First-principles data

DFT-HSE06 gives Nb on the Ge site (Nb_Ge) in stannite-type Cu2ZnGeTe4 (1/5 substitution) a substitution energy of 0.25 eV. DFT-r2SCAN predicts that As substituting for Ge in alpha-ThSi2-type LaGe2 in I41/amd (1 in 20) has a substitution energy of -0.35 eV. DFT-HSE06 predicts that Mg on the Nb site (Mg_Nb) in A15 Nb3Al (1/24 substitution) has a substitution energy of 0.14 eV. SevenNet-0 (machine-learned potential) predicts that Ge on the N site (Ge_N) (5-fold site) in Rb2N3I in P4/mbm (1/12 substitution) has a substitution energy of 1.89 eV. DFT-PBEsol predicts that Cr on the Si site (Cr_Si) in TiSi2 in P3212 (1/18 substitution) has a substitution energy of 2.12 eV. TM gives Ag substituting for Cu in Mg3Y2Cu in R-3m (1 in 4) (remark: doubtful: it includes the strain energy of another functional's geometry) a substitution energy of -0.53 eV. DFT-PBEsol predicts that Cu on the Rh site (Cu_Rh) in RhInBi in F-43m (1/8 substitution) (remark: doubtful) has a substitution energy of 0.72 eV. DFT-HSE06 predicts that Bi on the Sn site (Bi_Sn) (site 2 of 3) in La2Pd3TiSn4 in C222 (1/12 substitution) (remark: doubtful: it includes the strain energy of another functional's geometry) has a substitution energy of 0.56 eV. DFT-HSE06 predicts that Bi substituting for Mg in MgCN2 in R-3m (1 in 8) (remark: doubtful: it includes the strain energy of another functional's geometry) has a substitution energy of 6.84 eV. MACE-MPA-0 (machine-learned potential) predicts that Pd substituting for Ni in Sc5Ni2Sn in Fmmm (1 in 8) has a substitution energy of -0.77 eV. PET-OMAD-S (machine-learned potential) predicts that Bi on the Te site (Bi_Te) in Ag2CdSiSe2Te2 in Fmm2 (1/8 substitution) has a substitution energy of 0.86 eV. DFT-HSE06 gives Ca substituting for La in La6NbO12 in R-3 (1 in 12) (remark: doubtful: it includes the strain energy of another functional's geometry) a substitution energy of 4.69 eV.